Crystal	Space group	System	Functional	Remark	Result
amorphous InGaZnO4 (a-InGaZnO4)	-	O atom (bonded to 1 Ga and 3 Zn; to 1 Ga and 2 Zn without the defect; 3.44 Å from the defect) at interstitial H (charge -1; as a hydroxyl; nearest metals Zn at 2.4 Å, Zn at 2.5 Å, Zn at 2.6 Å, In at 2.6 Å and Ga at 2.8 Å)	r2SCAN	such values missed their lab check; a learned potential made the glass; it may ionize in a larger cell; metals trap two of the electrons, and in HSE06 such forms are almost never as stable as charge +1	¹⁷O quadrupole coupling C_Q (eQV_zz/h) -3.72 MHz; η (EFG) 0.62
Ga-Zn-O in the amorphous phase (Ga:Zn at. ratio 1:2)	-	O atom (bonded to 2 Ga and 1 Zn; 2.91 Å from the defect) at an O vacancy holding one H (charge -1; as H on metal; the missing O was bonded to 2 Ga and 2 Zn; nearest metals Ga at 1.8 Å, Zn at 2.6 Å, Zn at 2.8 Å, Zn at 3.3 Å and Zn at 3.4 Å)	r2SCAN	not checked against measurements; a learned potential made the glass; metals trap two of the electrons, and in HSE06 such forms are almost never as stable as charge +1; includes a lasting rearrangement of the glass; without the cell's charged background, about 0.2 eV higher per unit of positive charge; with the core hole its sign may differ	initial-state O 1s core-level binding energy shift relative to the O average in the defect-free film -0.20 eV; initial-state O 1s core-level binding energy shift relative to the same atom in the defect-free structure -0.66 eV
amorphous In-Zn oxide (In:Zn = 1:1)	-	O atom (bonded to 4 Zn; 3.74 Å from the defect) at an O vacancy holding two H (charge +2; as one H on metal and a hydroxyl; the missing O was bonded to 3 In and 1 Zn; nearest metals Zn at 1.9 Å, In at 2.2 Å, In at 2.2 Å, In at 2.7 Å and Zn at 3.3 Å)	r2SCAN	such values missed their lab check; a learned potential made the glass; the structure isn't a minimum in HSE06	¹⁷O quadrupole coupling C_Q (eQV_zz/h) 2.36 MHz; η (EFG) 0.12
an extra Sb atom in hydrogenated amorphous silicon carbonitride (SiCN:H) with 39% H	-	mean over cells' lowest sites	HSE06 on r2SCAN geometries	not checked against measurements; the glass is a bond-switching model; inside a band	(3+/2+) CTL above the VBM -0.20 eV
Σ39 (752)[-111] symmetric tilt grain boundary in CsCl-type NiAl	-	-	RPBE	not checked against measurements	grain boundary energy 0.998 J m-2
α-quartz O2Si	-	O-site vacancy next to B on the Si site, net magnetization 1 μB (q = 0), 0 μB (q = -1)	HSE06	the pair isn't bound at some charges; such values missed their lab check	Franck–Condon relaxation energy in charge state 0 after a vertical transition from charge state -1 2.95 eV; Franck–Condon relaxation energy in charge state -1 after a vertical transition from charge state 0 1.82 eV
clean Ru(0001)	-	reaction [C3H7O]* + Hf(NMe2)4 → NMe2* + [C3H7O]Hf(NMe2)3 (Hf(NMe2)4 = tetrakis(dimethylamido)hafnium) at a full inhibitor layer of isopropanol (bound by iPrOH → C3H7O* + ½ H2; 3.8 per nm²), cell footprint 1.57 nm²	r2SCAN+rVV10	not checked against measurements; the separated products may be too high	overall reaction energy, separated reactants to separated products -0.36 eV
dissociative electron attachment to gas-phase TiF(OH)3 yielding Ti(OH)3⁻ + F	-	-	PBE0-D3(BJ)//ωB97X-D3(BJ)	not checked against measurements	thermochemical threshold E_th(0 K) 5.62 eV
MoO2Cl2 adsorbed on Co(0001), with a full layer of H in fcc hollows	-	coverage 1.19 per nm², intact	r2SCAN+rVV10	-	minimum non-bonding separation of adsorbate O from surface Co 3.32 Å; largest change in Mo-O bond length on adsorption 0.006 Å; largest change in Mo-Cl bond length on adsorption 0.003 Å
AlBrCl2 adsorbed on Al/Sc-terminated Al3Sc(111)	-	-	r2SCAN+rVV10//rev-vdW-DF2	the same calculation in rev-vdW-DF2 missed its lab check	E_ad (negative = bound) -2.01 eV; ΔE_f [Al(s), HBr(g), HCl(g), H2(g) reference] -5.14 eV
one Hf atom filling a single Ni vacancy 4.0 Å beneath the Ni/Si-terminated (111) facet of NiSi	-	unit cell with b < a < c	r2SCAN+rVV10 on rescaled rev-vdW-DF2 geometries	the same calculation in rev-vdW-DF2 missed its lab check on pure metals; metastable, as a structure with a displaced host atom lies lower	formation energy of substitutional Hf on the Ni site, referenced to solid Hf and ferromagnetic solid Ni 2.13 eV
non-crystalline In–Ga–Zn oxide with [In]:[Ga]:[Zn] = 1:3:2	-	O atom (bonded to 3 In and 1 Zn; 3.98 Å from the defect) at an O vacancy holding two H (charge 0; as two H on metals; the missing O was bonded to 1 In, 1 Ga and 2 Zn; nearest metals Zn at 1.7 Å, Ga at 1.9 Å, Zn at 2.3 Å, In at 2.4 Å and Zn at 3.5 Å)	LAK on r2SCAN geometries	such values missed their lab check; a learned potential made the glass	¹⁷O quadrupole coupling C_Q (eQV_zz/h) 1.54 MHz
CSi	No. 186	F_i at the C-terminated core of the 90° Shockley partial of a basal-plane dislocation, 4H polytype, Burgers vector 1/3⟨1-100⟩, line along ⟨11-20⟩, glide plane (0001), core structure: glide set, with the single-period reconstruction, one defect per 12.3 Å of line	dielectric-dependent r2SCAN hybrid on r2SCAN geometries	the same calculation in r2SCAN missed its lab check in Si; the clean core has a lower form, which was corrected for; the core shifts or is rebuilt, so it depends on the defects' spacing	binding energy to the dislocation (positive = attractive) for a mid-gap Fermi level, charge state +2 at the core and -1 in the bulk 2.52 eV
monoclinic ZrO2	P21/c	Ru on Zr's site	DD-RSH-CAM	a charge may not be stable; the carriers may be the host's own; a further charge may be stable	highest stable charge q 4 e
wet-etch reaction in which OH⁻(aq) splits the Si-Cl bond at a residual Cl site of SiO2 represented by the cluster Si(OSiH3)(OH)2-Cl	-	extra explicit H2O: 3, etchant: 1 mol/L, pathway: direct, no adduct	ωB97M-V/SMD//B3LYP-D4	this method missed its lab check	electronic energy of the entrance-channel complex relative to the separated-reactant asymptote -105.7 kJ mol⁻¹; electronic energy of the transition state relative to the separated reactants (Si-O forms and Si-Cl breaks) -67.1 kJ/mol; ΔE_el(separated reactants → product complex) -196.9 kJ mol⁻¹
HfZrO4	Cmmm	Na on Hf's site	r2SCAN with HSE06 band edges	a further charge may be stable	highest stable charge q 0.00 e; lowest stable charge state -3 e